Calculated properties

Task: estimate the vdW-DF3-opt2 result for the BaIr (11-20) surface (space group P63/mmc) (10.9-Å-thick slab).
Answer: vacuum work function 2.64 eV

Task: estimate the GGA-PBEsol result for the (101) surface of CuGa2Te4 (space group I-42m) (15.5 Å film).
Answer: vacuum work function 5.05 eV

Q: What does r²SCAN give for a neutral Hf-site vacancy (9-fold site) in Hf2TaMoSi2 (space group Pmn21) (24-atom supercell)?
A: The mean outward displacement of first-shell atoms from the defect site is -0.042 angstrom and the greatest distance moved by any host atom is 0.091 angstrom.

Task: estimate the PBEsol+DMFT result for the ZrWCoSi2 (100) surface (space group I-4m2) (5.6-Å-thick slab).
Answer: largest long-lived d-shell local moment in the paramagnetic state 0.283 μB, maximum instantaneous local moment of a d shell 1.457 μB and quasiparticle mass enhancement 1.132

Task: estimate the r²SCAN result for neutral antisite Rh on the Zr sublattice in MgZrRhZn (space group F-43m) (32-atom supercell).
Answer: mean density of states in a window of roughly ±0.4 eV centred on EF 0.536 states/eV per atom

Q: What does DFT-LDA give for the (11-20) surface of CuH (space group P63mc) (4.2 Å film)?
A: The electron affinity is 4.11 eV.

Task: estimate the HSE result for the TiRu2Pt2Al3 (110) surface (space group P4mm) (4.4-Å-thick slab).
Answer: vacuum work function 4.62 eV

Task: estimate the rMS-RPBEl result for the NbTi2SiC4 (11-20) surface (space group P3m1) (6.5-Å-thick slab) (remark: doubtful: it includes the strain energy of another functional's geometry).
Answer: specific surface energy 1.80 J/m2